Calculated properties

tetragonal MgF2(100)/monoclinic In2Ge2O7(110) interface
functional: r2SCAN+rVV10
separation work: 0.952 J/m^2
shortest film–substrate distance: 2.01 Å
interface dipole potential: -0.0679 eV

B2 TiTc(100)/cubic GeTe(100)
functional: r2SCAN+rVV10 with HSE06 band edges
remark: this method failed a lab check: a barrier's change between two metals on one substrate
n-type barrier height: -0.134 eV
p-type barrier height: 0.416 eV

PtSSe/MoTeSe heterobilayer
functional: r2SCAN+rVV10
areal binding energy: 16.1 meV/Å^2
interfacial distance: 3.50 Å
interface dipole energy: -0.0304 eV

trigonal TaNiB (0001) surface (space group P-3m1)
functional: DFT (r2SCAN)
surface energy σ: 1.5 J/m^2

BaCdPF (space group P4/nmm)
functional: r2SCAN+rVV10
ΔH_f: -2.1 eV/atom

Fm-3m ThP(100) on F-43m GaSb(100), fit 2
functional: r2SCAN+rVV10
remark: this method failed a lab check: work of separation
separation work: 1.49 J/m^2

Fm-3m AgCl(100) on F-43m ZnSe(110)
functional: r2SCAN+rVV10
separation work: 0.619 J/m^2
shortest film–substrate distance: 2.41 Å
interface dipole potential: -0.586 eV

Y(0001)/fluorite-structured CaF2(110) interface
functional: r2SCAN+rVV10
remark: this method failed a lab check: a work of adhesion's change between two substrates
ideal work of separation (W_sep): 0.850 J/m^2
effective work of adhesion min(W_sep, 2γ_metal): 0.854 J/m^2
contact angle θ: 107 degrees

bcc Na(111)/cubic Si(111)
functional: r2SCAN+rVV10 with HSE06 band edges
remark: this method failed a lab check: a barrier's change between two metals on one substrate
n-type barrier height: 0.903 eV
p-type barrier height: 0.213 eV
experiment: Na on Si: Schottky barrier for electrons = 0.43 eV (300 K, n-type)

PbTiO3/CaSnO3 heterostructure on LaAl0.5Ga0.5O3(001)
functional: a dielectric-dependent hybrid + spin-orbit coupling
remark: this method failed a lab check: barrier for electrons
conduction band discontinuity ΔE_c (positive if higher in CaSnO3): 1.06 eV

hexagonal PtSb(10-11)/cubic Li2Te(111) interface
functional: r2SCAN+rVV10
remark: this method failed a lab check: work of separation
separation work: 0.871 J/m^2

pyrochlore La2Zr2O7(110)/orthorhombic K2S3(010) interface
functional: r2SCAN+rVV10
separation work: 0.464 J/m^2
shortest film–substrate distance: 2.59 Å
interface dipole potential: 0.898 eV

rhombohedral B6P (space group R-3m)
functional: DD-r2SCANH
calculated energy gap: 3.4 eV
experiment: band gap = 3.3 eV (300 K, indirect)

rhombohedral LuBN2 (space group R-3c)
functional: DFT (r2SCAN)
bulk modulus B_0: 182 GPa

KTaO3/Ca0.5Pb0.5SnO3 on KTaO3(001)
functional: a dielectric-dependent hybrid + spin-orbit coupling
valence band discontinuity ΔE_v (positive if higher in KTaO3): -0.776 eV
calculated bandgap of KTaO3: 3.77 eV
calculated bandgap of Ca0.5Pb0.5SnO3: 3.39 eV

hexagonal TaSi2(0001)/tetragonal BaSrTi2O6(110) [perovskite (100)]
functional: r2SCAN+rVV10 with HSE06 band edges
remark: this method failed a lab check: a barrier's change between two metals on one substrate
n-type barrier height: 0.343 eV
p-type barrier height: 2.96 eV